{"formula": "gas-phase dissociation MoO2Cl2(OMe2)⁺ (in loosely held pieces) → MoOCl2(OMe2) + O⁺", "xc": "ωB97M-V//ωB97X-D3(BJ)", "remark": "not checked against measurements", "energy of dissociation at 0 K [eV]": 9.34}